Calculated properties

Within a mean-field microkinetic model on optB88-vdW//rev-vdW-DF2 (worse than guessing on published processes), thermal ALD of Ru on Ru(0001) from Ru(CH2CHCHCH2)(PhEt), then O2, then CH3OH (doses: 10 Pa for 2 s then 100 Pa for 10 s then 100 Pa for 10 s, with 5 s purges, PhEt: ethylbenzene) (remark: this model missed its lab check; the precursor already loosens a ligand as it lands; the model has no sink for the precursor's carbon, so any that stays limits growth; self-limited growth) is found to have a net number of Ru atoms deposited per unit area per cycle at 200 °C of 2.4 atoms/nm² and a net number of Ru atoms deposited per unit area per cycle at 400 °C of 1.7 atoms/nm².